First-principles data

crystal	space group	system	expt.	theory	remark	result
PtMg3 intermetallic	Pm-3m, No. 221	-	-	r2SCAN	-	reflectivity at 589 nm 84.82 %; index of refraction at 589 nm 0.816; 193 nm extinction coefficient 1.542
TiZrSSe3	Pm, No. 6	-	-	rev-vdW-DF2	-	reflectivity at 589 nm 38.13 %; index of refraction at 589 nm 2.302; 589 nm extinction coefficient 1.995; index of refraction at 193 nm 1.369; 193 nm extinction coefficient 1.647
tetragonal perovskite BaTiO3	-	-	refractive index = 2.4 (perovskite)	PBEsol	-	reflectivity at 589 nm 21.80 %; index of refraction at 589 nm 2.752; 589 nm extinction coefficient 0.012; index of refraction at 193 nm 2.229; 193 nm extinction coefficient 0.700
barium strontium gold arsenide (BaSrAu2As2)	P-6m2, No. 187	2 + 2 superlattice	-	r2SCAN	-	reflectivity at 589 nm 43.09 %; index of refraction at 589 nm 4.189; 589 nm extinction coefficient 1.587; index of refraction at 193 nm 1.580; 193 nm extinction coefficient 1.494
LaIr2AsSi	I4mm, No. 107	-	-	r2SCAN	-	reflectivity at 589 nm 46.20 %; index of refraction at 589 nm 3.058; 589 nm extinction coefficient 2.504; index of refraction at 193 nm 2.102; 193 nm extinction coefficient 2.089
MoMnFeGa intermetallic	F-43m, No. 216	-	-	OFR2	-	reflectivity at 589 nm 64.78 %; index of refraction at 589 nm 5.875; 589 nm extinction coefficient 4.412; index of refraction at 193 nm 1.533; 193 nm extinction coefficient 2.053
NiAs-type IrSn	P63/mmc	-	-	r2SCAN	-	reflectivity at 589 nm 59.77 %; index of refraction at 589 nm 2.146; 589 nm extinction coefficient 3.382; index of refraction at 193 nm 1.558; 193 nm extinction coefficient 2.511
trigonal BaSi2	P-3m1, No. 164	-	-	WC	-	reflectivity at 589 nm 43.47 %; index of refraction at 589 nm 3.495; 589 nm extinction coefficient 2.128; index of refraction at 193 nm 0.757; 193 nm extinction coefficient 2.185
NiZn3	I4/mmm	-	-	PBEsol	-	reflectivity at 589 nm 58.27 %; index of refraction at 589 nm 3.332; 589 nm extinction coefficient 3.630; index of refraction at 193 nm 0.730; 193 nm extinction coefficient 1.956
Ga4N2PAs	Amm2, No. 38	-	-	MS1	-	reflectivity at 589 nm 26.71 %; index of refraction at 589 nm 3.093; 589 nm extinction coefficient 0.356; index of refraction at 193 nm 2.424; 193 nm extinction coefficient 2.210
barium palladium ruthenium silicide (BaPdRuSi2)	I-4m2, No. 119	-	-	rSCAN	-	reflectivity at 589 nm 43.95 %; index of refraction at 589 nm 2.775; 589 nm extinction coefficient 2.356; index of refraction at 193 nm 1.760; 193 nm extinction coefficient 1.404
barium germanide (BaGe2)	P-3m1, No. 164	-	-	PBEsol	-	reflectivity at 589 nm 47.35 %; index of refraction at 589 nm 3.863; 589 nm extinction coefficient 2.387; index of refraction at 193 nm 0.616; 193 nm extinction coefficient 2.049
NbPd2 intermetallic	Immm, No. 71	-	-	MS-PBEl	-	reflectivity at 589 nm 53.56 %; index of refraction at 589 nm 3.744; 589 nm extinction coefficient 3.122; index of refraction at 193 nm 1.037; 193 nm extinction coefficient 2.438
MnNiSeS	Pmm2, No. 25	3 + 3 superlattice	-	r²SCAN+rVV10	-	reflectivity at 589 nm 39.45 %; index of refraction at 589 nm 2.503; 589 nm extinction coefficient 2.065; index of refraction at 193 nm 1.710; 193 nm extinction coefficient 1.391
tin tungsten oxide (SnWO4)	I41md, No. 109	-	-	PBEsol	doubtful: two programs disagree under PBEsol	reflectivity at 589 nm 33.35 %; 589 nm extinction coefficient 1.374
TaNbGa	I4mm	-	-	r2SCAN	-	reflectivity at 589 nm 52.08 %; index of refraction at 589 nm 3.492; index of refraction at 193 nm 2.035; 193 nm extinction coefficient 2.532